Simulation summary

Q: What does r2SCAN meta-GGA give for Sc3RhCu2 in P-3m1?
A: The interband ε_2 at 0.5 eV is 79, the interband ε_2 at 0.75 eV is 28, the interband ε_2 at 1 eV is 16, the interband ε_2 at 1.25 eV is 13, the interband ε_2 at 1.5 eV is 9.2 and the interband ε_2 at 2 eV is 7.6.

Task: estimate the r2SCAN meta-GGA result for SrRh6SiBi3 in P-6m2.
Answer: interband ε_2 at 0.5 eV 63, interband ε_2 at 0.75 eV 36, interband ε_2 at 1 eV 31, interband ε_2 at 1.25 eV 33, interband ε_2 at 1.5 eV 28 and interband ε_2 at 2 eV 23

Q: What does r2SCAN meta-GGA give for ScMoAl in Imma?
A: The interband ε_2 at 0.5 eV is 60, the interband ε_2 at 0.75 eV is 41, the interband ε_2 at 1 eV is 43, the interband ε_2 at 1.25 eV is 33, the interband ε_2 at 1.5 eV is 23 and the interband ε_2 at 2 eV is 22.

Q: What does r2SCAN+rVV10 give for Tl3YSn2Se6 in C2/m?
A: The interband ε_2 at 0.5 eV is 8.7, the interband ε_2 at 0.75 eV is 2.7, the interband ε_2 at 1 eV is 2.6, the interband ε_2 at 1.25 eV is 5.0, the interband ε_2 at 1.5 eV is 4.9 and the interband ε_2 at 2 eV is 7.6.

Q: What does r2SCAN meta-GGA give for Zr3Pd4Ge2Si2 in Immm?
A: The interband ε_2 at 3 eV is 16 and the interband ε_2 at 5 eV is 9.5.

Q: What does r2SCAN meta-GGA give for Y2RuGa4Ge2 in I4/mmm?
A: The interband ε_2 at 3 eV is 16 and the interband ε_2 at 5 eV is 10.

Q: What does r2SCAN meta-GGA give for Nb12P7 in P-6?
A: The interband ε_2 at 3 eV is 19 and the interband ε_2 at 5 eV is 10.

Task: estimate the r2SCAN meta-GGA result for EuNi2Si2N in I4/mmm.
Answer: interband ε_2 at 0.5 eV 40, interband ε_2 at 0.75 eV 31, interband ε_2 at 1 eV 28, interband ε_2 at 1.25 eV 23, interband ε_2 at 1.5 eV 16 and interband ε_2 at 2 eV 6.7

Q: What does r2SCAN+rVV10 give for HgInBr in P4/nmm?
A: The interband ε_2 at 0.5 eV is 0.23, the interband ε_2 at 0.75 eV is 2.9, the interband ε_2 at 1 eV is 3.2, the interband ε_2 at 1.25 eV is 3.5, the interband ε_2 at 1.5 eV is 4.4 and the interband ε_2 at 2 eV is 7.0.

Q: What does r2SCAN meta-GGA give for CaP5 in P2_1/m?
A: The interband ε_2 at 0.5 eV is 0.56, the interband ε_2 at 0.75 eV is 2.1, the interband ε_2 at 1 eV is 5.8, the interband ε_2 at 1.25 eV is 5.2, the interband ε_2 at 1.5 eV is 3.9 and the interband ε_2 at 2 eV is 6.5.

Q: What does r2SCAN meta-GGA give for Y3Rh7As4 in C2/m?
A: The interband ε_2 at 0.5 eV is 53, the interband ε_2 at 0.75 eV is 30, the interband ε_2 at 1 eV is 30, the interband ε_2 at 1.25 eV is 28, the interband ε_2 at 1.5 eV is 25 and the interband ε_2 at 2 eV is 22.

Q: What does r2SCAN meta-GGA give for Ba4Pd3Zn in Pmm2?
A: The interband ε_2 at 3 eV is 9.6 and the interband ε_2 at 5 eV is 3.3.

Task: estimate the r2SCAN+rVV10 result for La4FeBi2 in I4/mmm.
Answer: interband ε_2 at 3 eV 15 and interband ε_2 at 5 eV 11

Task: estimate the r2SCAN meta-GGA result for Ba2MgAg6Zn in C2/m.
Answer: interband ε_2 at 0.5 eV 77, interband ε_2 at 0.75 eV 45, interband ε_2 at 1 eV 41, interband ε_2 at 1.25 eV 30, interband ε_2 at 1.5 eV 22 and interband ε_2 at 2 eV 12

Task: estimate the r2SCAN meta-GGA result for YbOs2P2 in I4/mmm.
Answer: interband ε_2 at 3 eV 12 and interband ε_2 at 5 eV 9.8

Task: estimate the r2SCAN meta-GGA result for La2PtCuGe4 in Amm2.
Answer: interband ε_2 at 3 eV 14 and interband ε_2 at 5 eV 8.1

Task: estimate the r2SCAN meta-GGA result for LaRhCN in P4/nmm.
Answer: interband ε_2 at 0.5 eV 12, interband ε_2 at 0.75 eV 12, interband ε_2 at 1 eV 8.9, interband ε_2 at 1.25 eV 11, interband ε_2 at 1.5 eV 8.1 and interband ε_2 at 2 eV 6.8

Task: estimate the r2SCAN meta-GGA result for YHg2 in P6/mmm.
Answer: interband ε_2 at 3 eV 14 and interband ε_2 at 5 eV 7.1

Q: What does r2SCAN meta-GGA give for Sc3Pd12Cu in P4/mmm?
A: The interband ε_2 at 0.5 eV is 49, the interband ε_2 at 0.75 eV is 35, the interband ε_2 at 1 eV is 22, the interband ε_2 at 1.25 eV is 20, the interband ε_2 at 1.5 eV is 16 and the interband ε_2 at 2 eV is 22.

Task: estimate the r2SCAN meta-GGA result for Zr6C3ON2 in C2/m.
Answer: interband ε_2 at 3 eV 4.5 and interband ε_2 at 5 eV 7.5

Task: estimate the r2SCAN meta-GGA result for Ba2Zn3Al in Cm.
Answer: interband ε_2 at 3 eV 11 and interband ε_2 at 5 eV 3.9

Q: What does r2SCAN meta-GGA give for Ba3Pd7In2 in R-3m?
A: The interband ε_2 at 0.5 eV is 66, the interband ε_2 at 0.75 eV is 28, the interband ε_2 at 1 eV is 18, the interband ε_2 at 1.25 eV is 17, the interband ε_2 at 1.5 eV is 17 and the interband ε_2 at 2 eV is 17.

Task: estimate the r2SCAN meta-GGA result for LaMgIn2 in Cmcm.
Answer: interband ε_2 at 3 eV 14 and interband ε_2 at 5 eV 5.6

Q: What does r2SCAN meta-GGA give for Y2Ir3PtSi4 in P-4m2?
A: The interband ε_2 at 0.5 eV is 43, the interband ε_2 at 0.75 eV is 45, the interband ε_2 at 1 eV is 45, the interband ε_2 at 1.25 eV is 30, the interband ε_2 at 1.5 eV is 21 and the interband ε_2 at 2 eV is 16.